Computed values

Crystal  Space group  Case  Functional  Remark  Result
TaSi4C3Ge2  Cm  -  r2SCAN+rVV10  -  electronic DOS in a window of about ±0.2 eV centered on the Fermi energy 0.307 states/eV per atom
MgCdZn3O5  R3m  -  PBEsol  -  orientationally averaged effective hole mass (harmonic average) 0.518 m₀; Voigt–Reuss–Hill shear modulus 32.29 GPa; E_Hill 89.37 GPa; single-crystal elastic constant C11 182.5 GPa; single-crystal elastic constant C12 99.31 GPa
MgZnSn2As4  I-4  -  HSE06  -  V/N 26.6 A^3/atom
Fe2As2O7  C2/m  on the lattice of Fe2P2O7  PBEsol  doubtful  mean nearest-neighbor separation 1.748 Å; ⟨d⟩ from the As site to its 4 NNs 1.701 Å